DFT results

DFT (r2SCAN) run on F_O defect in amorphous InGaZnO₄ (remark: a learned potential made the glass; not checked against measurements; some of the neutral vacancies are shallow in r2SCAN, and may ionise in a larger cell) finished: standard deviation over sites of the Fermi level, counted upwards from the conduction band minimum, at which the ion takes two electrons and parts into a neutral O vacancy and a distant ion (charge +1) = 0.21 eV